WMo2 (space group C2/m) (+1% biaxial strain in the (001) plane) was studied in PBEsol, where its mean atomic volume equals 15.6 Å³/atom.